Calculations on free-standing 2H-MoS₂ monolayer with an adsorbed Na atom with rev-vdW-DF2 (remark: depends on the cell's size; not checked against measurements) yield a neutral-state formation energy with body-centred cubic sodium as the reference phase of -0.28 eV.
With DFT-HSE06, we obtain for Ge substitutional at the Sn site of freestanding single-layer 1T-SnSe₂ (remark: a lower bound, as the guest's own compounds aren't counted; not checked against measurements) a neutral defect formation energy (Sn-rich, Ge from diamond-structure Ge) of 0.90 eV and a neutral defect formation energy (Se-rich, Ge from diamond-structure Ge) of -0.32 eV.
Calculations on O2 on S's site in free-standing monolayer 1T-PtS2 with rev-vdW-DF2 (remark: a lower bound, as the guest's own compounds aren't counted; not checked against measurements) yield an E^f(q = 0) at the Pt-rich limit, O chemical potential set by gaseous O₂ of -1.48 eV and an E^f(q = 0) at the S-rich limit, O chemical potential set by gaseous O₂ of -0.99 eV.
With r2SCAN+rVV10, we obtain for Janus 2H MoSSe monolayer (no substrate) with substitutional C_Se (remark: not checked against measurements) a formation energy when neutral (from graphite and solid Se) of 3.23 eV.
With r2SCAN+rVV10, we obtain for Pb on Sn's site in free-standing monolayer 1T-SnS2 (remark: not checked against measurements) a formation energy when neutral (from fcc Pb and α-Sn) of 1.41 eV.
Calculations on a single N atom adsorbed on a suspended h-BN monolayer with DFT-HSE06 (remark: not checked against measurements) yield a formation energy for charge state q = 0, with N₂ gas as the source of 4.76 eV, a formation energy in charge state 0 with the chemical potentials at the B-rich limit of 7.43 eV and a formation energy in charge state 0 with the chemical potentials at the N-rich limit of 4.76 eV.
With r2SCAN+rVV10, we obtain for Sn on In's site beside a vacancy of Se in free-standing monolayer InSe (remark: a lower bound, as the guest's own compounds aren't counted; not checked against measurements) an In-rich formation energy for charge state q = 0, with tin supplied from α-Sn of 1.90 eV and a Se-rich formation energy for charge state q = 0, with tin supplied from α-Sn of 1.90 eV.
With r2SCAN+rVV10, we obtain for a single Al atom adsorbed on suspended single-layer black phosphorus (remark: not checked against measurements) an uncharged-defect formation energy (μ_Al from bulk fcc Al) of 1.62 eV.
Calculations on Janus 2H WSSe monolayer (no substrate) with substitutional Cl_S with rev-vdW-DF2 (remark: not checked against measurements) yield a neutral-defect formation energy versus Cl₂(g) and α-S of 1.50 eV.
Calculations on Rh_Mo defect in a free-standing 2H-MoSe₂ monolayer with DFT-HSE06 (remark: a hybrid suits the metal reservoir poorly; not checked against measurements) yield a neutral-state formation energy (reference phases: FCC Rh, BCC Mo) of 2.82 eV.
Calculations on Nb substitutional at the Zr site of freestanding single-layer 1T-ZrS₂ with DFT-HSE06 (remark: a lower bound, as the guest's own compounds aren't counted; not checked against measurements) yield a defect formation energy in the neutral charge state, Zr-rich limit, bulk bcc Nb as the Nb reservoir of 2.34 eV and a defect formation energy in the neutral charge state, S-rich limit, bulk bcc Nb as the Nb reservoir of -2.95 eV.
Calculations on OH on Se's site in free-standing monolayer 2H-WSe2 with rev-vdW-DF2 (remark: not checked against measurements) yield a formation energy when neutral (from O2 gas, H2 gas and solid Se) of -0.38 eV.
Calculations on substitutional N on the S site in freestanding GaS monolayer with r2SCAN+rVV10 (remark: not checked against measurements) yield a neutral-defect formation energy versus N₂(g) and α-S of 2.26 eV.
With rev-vdW-DF2, we obtain for Hf_W + H adatom pair in a suspended 2H-WS₂ monolayer (remark: the same atoms are lower as another defect; not checked against measurements) a formation energy when neutral (from hcp Hf, H2 gas and bcc W) of 0.04 eV.
With r2SCAN+rVV10, we obtain for free-standing 2H-MoTe₂ monolayer with an adsorbed C atom (remark: the same atoms are lower as another defect; not checked against measurements) a formation energy when neutral (from graphite) of 4.73 eV.
Calculations on Ge_ad on free-standing puckered single-layer GeSe with r2SCAN+rVV10 (remark: the same atoms are lower as another defect; not checked against measurements) yield a formation energy when neutral (from diamond-structure Ge) of 1.65 eV, a formation energy in charge state 0 with the chemical potentials at the Ge-rich limit of 1.65 eV and a formation energy in charge state 0 with the chemical potentials at the Se-rich limit of 1.82 eV.